Mn₄Sb₂Se in P4₂/nmc was studied in r2SCAN+rVV10, where its site magnetic moment (max.) equals 4.23 Bohr magnetons, its volume magnetization μ0M equals 0.00 T and its magnetic energy difference ΔE = E_other − EFM (lowest-energy other order) equals -255 meV per magnetic atom.

Fe3OCl6 in Amm2 was studied in r2SCAN+U+rVV10 (remark: the magnetic order is undecided), where its site magnetic moment (max.) equals 3.58 Bohr magnetons, its volume magnetization μ0M equals 0.20 T and its magnetic energy difference ΔE = E_other − EFM (lowest-energy other order) equals -135.8 meV per magnetic atom.

HgK₂F₆ in Fm3̄m was studied in PBE, where its site magnetic moment (max.) equals 0.52 Bohr magnetons, its volume magnetization μ0M equals 0.00 T and its magnetic energy difference ΔE = E_other − EFM (lowest-energy other order) equals -14 meV per magnetic atom.

Within r2SCAN, CoMnCrSi in F4̄3m is found to have a site magnetic moment (max.) of 3.22 Bohr magnetons, a volume magnetization μ0M of 0.50 T and an unsigned degree of spin polarisation at EF of 100 %.